Computed values

When the (001) surface of Y6CoCu5 [Immm] (7.2 Å film) is calculated with DFT-HSE06, the calculated bandgap energy is 0.00 eV.